DFT results

a-In–Ga–Zn–O with cation ratio In:Ga:Zn = 3:1:2, Ga atom (bonded to 5 O at 1.82 to 2.12 Å), defect-free, melt-quenched sample 1; LAK on r²SCAN geometries (remark: such values missed their lab check; a learned potential made the glass); quadrupole coupling C_Q of ⁷¹Ga: -17.9 MHz
a-In–Ga–Zn–O with cation ratio In:Ga:Zn = 1:3:2, Ga atom (bonded to 4 O at 1.85 to 1.90 Å), defect-free, melt-quenched sample 4; LAK on r²SCAN geometries (remark: such values missed their lab check; a learned potential made the glass); quadrupole coupling C_Q of ⁷¹Ga: -9.0 MHz